stishovite (SiO2) (space group P42/mnm), Se substituting for Si, 1 in 8
functional: r2SCAN+D3(BJ)-ATM
substitution energy: 9.73 eV

monoclinic P2 Se1 (space group P21/m, no. 11), I at the Se position, on 1 of 8 sublattice sites
functional: BEEF-vdW
substitution energy: 0.68 eV

CaPdAl6 (space group P4/mmm), In substituting for Pd, 1 in 4
functional: rMS-RPBEl
remark: doubtful: it includes the strain energy of another functional's geometry
substitution energy: 3.02 eV

monoclinic Ba1 O8 V3 (space group P21/m, no. 11), Sr at the Ba position, on 1 of 4 sublattice sites
functional: r²SCAN
substitution energy: 0.55 eV

rutile lead dioxide, W at the Pb position, on 1 of 8 sublattice sites
functional: GGA-PBEsol
substitution energy: -5.37 eV

tetragonal Se1 Ta2 (space group P4/nmm, no. 129), W at the Ta position (14-fold site), on 1 of 16 sublattice sites
functional: rev-vdW-DF2
substitution energy: 0.41 eV

YCu2BiO2Se2 (space group P4mm), Br substituting for Se (site 1 of 2), 1 in 8
functional: N12
remark: doubtful: the cell, or its vacuum, may be too small for this result
substitution energy: 0.77 eV

tetragonal iron trigallide (space group P42/mnm, no. 136), Ta at the Fe position, on 1 of 8 sublattice sites
functional: PET-OMat-S (machine-learned potential)
substitution energy: 1.73 eV

V2Si2O7 (space group C2/m), In substituting for Si, 1 in 6
functional: r²SCAN
remark: doubtful
substitution energy: 4.40 eV

cubic Cr2 Ti1 (space group Fd-3m, no. 227), Na at the Ti position, on 1 of 8 sublattice sites
functional: GGA-PBEsol
substitution energy: 4.92 eV

Y4IrTe3 (space group Cmmm), La substituting for Y (next to 2 Ir and 4 Te), 1 in 16
functional: HSE
substitution energy: -0.42 eV

monoclinic As7 Ga3 In4 (space group Cm, no. 8), Pb at the In position (site 3 of 4), on 1 of 12 sublattice sites
functional: HSE
remark: doubtful
substitution energy: 1.64 eV